Formula  Space group  Functional  Average of the 8 shortest interatomic distances from the Au site [angstrom]
Bi2AuS3F  #11  PBEsol  2.956